DFT results

With r2SCANh, we obtain for Mn3NaCl8 [No. 12] (remark: the magnetic order is undecided) a maximum local magnetic moment of 4.46 μ_B, a saturation magnetisation μ_0M_s of 0.00 T and a FM stabilisation energy against the most favourable competing order of -2 meV per magnetic atom. Calculations on VSCl [No. 12] with r2SCAN+U+rVV10 yield a maximum local magnetic moment of 1.79 μ_B, a saturation magnetisation μ_0M_s of 0.39 T and a FM stabilisation energy against the most favourable competing order of 3 meV per magnetic atom.